Computed values

1. the Σ21 (4-21)[11-2] symmetric tilt grain boundary in rock-salt TiN: DFT (r2SCAN) (remark: not checked against measurements) GB energy 2.403 J/m2, excess volume per unit area 0.60 angstrom
2. Σ5 (310)[001] symmetric tilt CSL boundary in Cu (fcc): DFT (r2SCAN) (remark: this method missed its lab check) GB energy 0.972 J/m2, excess volume per unit area 0.33 angstrom
3. (1 1 10)/[1-10] STGB in C11b WSi2: DFT (r2SCAN) (remark: not checked against measurements) GB energy 2.403 J/m2, excess volume per unit area 0.30 angstrom
4. FCC Rh symmetric tilt grain boundary (Σ29, tilt axis [001], plane (730)): RPBE (remark: the same calculation in r2SCAN missed its lab check) GB energy 1.462 J/m2
5. the asymmetric 35.4° grain boundary (1 -4 1)/(-11 -4 5) (Σ27) in CsCl-type RuAl: RPBE (remark: not checked against measurements) GB energy 1.59 J/m2
6. the Σ17 (410)[001] symmetric tilt grain boundary in rock-salt MgO: DFT (r2SCAN) (remark: not checked against measurements) GB energy 1.730 J/m2, excess volume per unit area 1.25 angstrom
7. asymmetric 21.8° grain boundary (1 -5 3)/(1 -17 5) (Σ21) in fluorite NiSi2: DFT (r2SCAN) (remark: not checked against measurements) GB energy 1.04 J/m2
8. symmetrical tilt grain boundary (10-13)[1-210] in hcp ruthenium: DFT-PBEsol (remark: the same calculation in r2SCAN missed its lab check) GB energy 0.802 J/m2
9. the Σ89 (850)[001] symmetric tilt grain boundary in fcc Ir: DFT (r2SCAN) (remark: this method missed its lab check) GB energy 2.013 J/m2, excess volume per unit area 0.41 angstrom
10. symmetrical tilt grain boundary (11-22)[1-100] in hcp rhenium: RPBE (remark: the same calculation in r2SCAN missed its lab check) GB energy 0.560 J/m2
11. the Σ9 (111)/(-1-15)[1-10] asymmetric tilt grain boundary in fcc Al: DFT (r2SCAN) (remark: this method missed its lab check) GB energy 0.54 J/m2, excess volume per unit area 0.30 angstrom
12. Σ55 (756)[11-2] symmetric tilt grain boundary in bcc W: RPBE (remark: the same calculation in r2SCAN missed its lab check) GB energy 2.435 J/m2